First-principles data

* ion-pair production in the gas phase (e + NbFCl → NbF⁺ + Cl⁻ + e): CCSD(T)//ωB97X-D3(BJ) (remark: not checked against measurements) thermochemical onset at 0 K 9.06 eV
* the gas-phase dissociative electron attachment e⁻ + Mo(NtBu)Me2 → Mo(NtBu)Me⁻ + CH3: ωB97M-V//ωB97X-D3(BJ) (remark: not checked against measurements) thermochemical onset at 0 K 1.72 eV
* the gas-phase dissociative electron attachment e⁻ + InMe2F → InMeF⁻ + CH3: PBE0-D3(BJ)//ωB97X-D3(BJ) (remark: not checked against measurements) thermochemical onset at 0 K 0.75 eV
* gas-phase dissociative electron attachment e⁻ + MoCl(NMe2) → MoCl⁻ + NMe2: r2SCAN-D4//ωB97X-D3(BJ) (remark: not checked against measurements; a ground state's spin is unsure) thermochemical onset at 0 K 1.73 eV
* RhF + F⁺ + 2e⁻ channel in the electron ionization of gas-phase RhF2: B2GP-PLYP-D3(BJ)//ωB97X-D3(BJ) (remark: not checked against measurements) thermochemical onset at 0 K 21.73 eV
* the gas-phase dissociative electron attachment e⁻ + YH2(NH2) → YH(NH2) + H⁻: ωB97M-V//ωB97X-D3(BJ) (remark: not checked against measurements) thermochemical onset at 0 K 2.39 eV
* gas-phase dissociative ionization e⁻ + SnH3Ph → SnH3⁺ + Ph + 2 e⁻: B2GP-PLYP-D3(BJ)//ωB97X-D3(BJ) (remark: not checked against measurements) thermochemical onset at 0 K 10.95 eV
* the gas-phase dissociative electron attachment e⁻ + AsH2(NEt2) → AsH(NEt2) + H⁻: CCSD(T)//ωB97X-D3(BJ) (remark: not checked against measurements) thermochemical onset at 0 K 2.10 eV
* O⁻ formation from gas-phase CdO by electron attachment with loss of atomic Cd: PBE0-D3(BJ)//ωB97X-D3(BJ) (remark: not checked against measurements; the neutral has a lower form) thermochemical onset at 0 K -0.53 eV
* dissociative ionization of gaseous PH2(OH) by electron impact to give PH2 + OH⁺ + 2 e⁻: ωB97M-V//ωB97X-D3(BJ) (remark: not checked against measurements) thermochemical onset at 0 K 16.79 eV
* the gas-phase dissociative ionization e⁻ + TaClBr4 → TaBr4⁺ + Cl + 2 e⁻: B2GP-PLYP-D3(BJ)//ωB97X-D3(BJ) (remark: not checked against measurements) thermochemical onset at 0 K 10.37 eV
* gas-phase dissociative electron attachment e⁻ + CrO2Me2 → Cr(O)Me2 + O⁻: r2SCAN-D4//ωB97X-D3(BJ) (remark: not checked against measurements; the double hybrid and the other functionals disagree) thermochemical onset at 0 K 4.19 eV